Calculated properties

Crystal  Symmetry  System  Method  Remark  Result
In7N3Sb2As2  P1  -  r²SCAN  -  cell volume per atom 23.3 Å^3/atom
C8H7BrS2  P-1  -  rVV10  -  cell volume per atom 11.9 Å^3/atom
Li2SnSTe2  P3m1  -  LDA (VWN)  -  calculated bandgap energy 0.00 eV
Ba₃CaSe₄  #123  -  LDA  doubtful  electron band mass 0.36 m₀
Ge₂TeS₃  #5  uniaxial ε_[010] = +1%, ε⊥ = 0  r²SCAN  -  strong-absorption onset (α = 10 μm⁻¹) 2.489 eV; R(589 nm) 25.61 %; n at 589 nm 3.049; 589 nm extinction coefficient 0.016; n at 193 nm 2.015; 193 nm extinction coefficient 1.542
RbBeSb  #194  -  PBEsol  without LO-TO splitting  highest Γ-point phonon frequency 493 cm-1
RbKLiP  #186  -  r²SCAN  doubtful: it relaxed to a cell whose proportions differ from the given one's by over 8%  cell volume per atom 29.9 Å^3/atom
Zr2TiCrS8  P-3m1  on the lattice of Zr2TiTaS8  HSE06  -  magnetization M 0.17 μ_B/atom
RuAl₂  #70  -  HSE06  -  formation energy -0.88 eV atom⁻¹
ZnIr₂Ge  #225  -  PET-OMat-S (machine-learned potential)  -  lowest optical-branch frequency at the BZ center (negative for an imaginary mode) 128.6 cm-1
Ta₃Al  #123  -  LDA  -  cell volume per atom 16.7 Å^3/atom
Ti₃Pd₅  #123  P = 15 GPa  r²SCAN  -  density of electronic states g(E) within roughly 0.2 eV on either side of the Fermi level 0.588 states/eV per atom
CS₂  #136  -  rVV10  doubtful  harmonic mean of the directional hole effective masses 1.075 m₀
ZnSnN₂  #14  -  SevenNet-0+D3(BJ) (machine-learned potential)  -  G_Hill 48.91 GPa; Hill Young's modulus EH 130.3 GPa; ΔE relative to R3m -13.68 meV atom⁻¹; Poisson's ratio from the Hill-averaged bulk and shear moduli 0.333; longitudinal acoustic velocity (polycrystalline average) 5.625 km/s; speed of sound (shear waves, polycrystal) 2.817 km/s
ScVB₂O₆  #148  -  HSE06  doubtful  electron band mass 6.42 m₀
Ca₂MnO₃  #71  [010] axis strained uniaxially by +1.2%  r²SCAN  doubtful  harmonic mean of the directional hole effective masses 5.585 m₀
NbFe₂  #227  in the ferromagnetic phase  LAK  -  calculated bandgap energy 0.00 eV
Sn₃Te₄  #166  biaxial ε∥ = +1.5%, (0001) plane  LDA  -  density of electronic states g(E) within roughly 0.2 eV on either side of the Fermi level 0.321 states/eV per atom; elastic strain energy 3.168 meV atom⁻¹; mean in-plane stress (negative in compression) 1.039 GPa
cubic MgO₂  -  -  r²SCAN  -  electron band mass 2.02 m₀
AgCuSe6  C2/m  -  rev-vdW-DF2  -  formation energy 0.04 eV atom⁻¹
RuNiSi  P4/nmm  -  r²SCAN  doubtful: the cell is unstable against strain in DFT  G_Hill 83.48 GPa; Hill Young's modulus EH 223.7 GPa; elastic stiffness c11 270.4 GPa; elastic stiffness c12 224.5 GPa; elastic stiffness c13 178.7 GPa; elastic stiffness c33 405.0 GPa
HfCo₃B₂  #191  keeping the VCo₃B₂ lattice  PBEsol  -  magnetization M 0.00 μ_B/atom
HfGeW2Si2  Amm2  -  HSE06  -  formation energy 0.09 eV atom⁻¹
BePb3S2Se2  R3m  -  r²SCAN  -  ρ_calc 5.920 g/cm^3; ⟨dNN⟩ 2.583 angstrom; lattice parameter a 3.833 angstrom; c 56.38 angstrom; average of the 4 shortest interatomic distances from the Pb site 2.980 angstrom
Ti₃Ru₄Ge₄  #71  -  PET-OMAD-S (machine-learned potential)  without LO-TO splitting  highest Γ-point phonon frequency 336 cm-1
NbPtAl  #189  -  PET-OMAD-S (machine-learned potential)  -  elastic stiffness c44 94.57 GPa; Poisson's ratio from the Hill-averaged bulk and shear moduli 0.341; longitudinal acoustic velocity (polycrystalline average) 4.978 km/s; speed of sound (shear waves, polycrystal) 2.443 km/s; elastic-constant Debye temperature TD 326.3 K
Hf4N2O5  I4cm  -  AM05  -  harmonic mean of the directional hole effective masses 1.670 m₀
NaAuTe₂  #12  biaxial ε∥ = +1%, (001) plane  HSE06  -  calculated bandgap energy 0.00 eV
GaBAs₂  #160  -  PBEsol  -  cell volume per atom 18.0 Å^3/atom
Nb₄Ga₃Al  #25  -  PBEsol  -  formation energy -0.35 eV atom⁻¹
LaCoPtSi₂  #129  -  HSE06  -  magnetization M 0.15 μ_B/atom
IrRu₃  #221  -  r²SCAN  -  cell volume per atom 13.8 Å^3/atom